We ran r2SCAN on the Al1 Cu1 S1 Te1(010) surface (space group Cc) (15.9 Å slab) and found that its IP is 5.4 eV. When the Ag2 B1 In1 S4(100) surface (space group I-4) (11.1 Å slab) is calculated with PBEsol, the IP is 4.9 eV.